Computed values

Within HSE, a Ba-on-Al substitution (BaAl) in Al<sub>3</sub>As<sub>4</sub>In [P-43m, #215] (an ordered alloy) is found to have a nearest-neighbor Ba-As distance (charge state +1) of 2.98 angstrom, an off-center displacement of Ba (charge state +1) of 0.93 angstrom, a nearest-neighbor Ba-As distance (charge state 0) of 2.97 angstrom, an off-center displacement of Ba (charge state 0) of 0.85 angstrom, a nearest-neighbor Ba-As distance (charge state -1) of 3.00 angstrom and an off-center displacement of Ba (charge state -1) of 0.63 angstrom.